{"formula": "Si(100)-(2×1), with one H on each dimer atom", "case": "etch step (*Si)2SiF2 + HF(g) + H2O(g) → (*Si)SiF3 + *SiH + H2O(g) (HF breaking the Si-Si back bond, with H2O as the proton's relay; once the site has reacted with 1 HF), 1.18 nm² cell", "xc": "r2SCAN+rVV10", "ω_imag at the TS, lower bound on its absolute value [cm⁻¹]": 201}
{"formula": "low-cristobalite SiO2(101) carrying 4.9 single silanol (≡Si–OH) sites per nm²", "case": "etch step (*O)3Si(CF3) + HCl(g) → (*O)2SiCl(CF3) + *OH (HCl breaking the Si-O back bond), supercell cross-section 1.63 nm²", "xc": "r2SCAN+rVV10", "remark": "so low a frequency is only rough", "lower bound on the wavenumber of the unstable (imaginary) mode at the TS [cm⁻¹]": 114}
{"formula": "H-terminated Si0.5Ge0.5(100)-(2×1) surface with one H per dimer atom", "case": "etch step (*Si)SiF3 + HF(g) + H2O(g) → *SiH + H2O(g) + SiF4(g) (HF breaking the last Si-Si back bond, with H2O as the proton's relay; once the site has reacted with 2 HF), initial bonded neighbors of one Si at the site: F 1.58 Å, F 1.59 Å, F 1.59 Å, Si 2.33 Å, 1.22 nm² slab cell", "xc": "r2SCAN+rVV10", "remark": "one random arrangement of the alloy", "ω_imag at the TS, lower bound on its absolute value [cm⁻¹]": 80}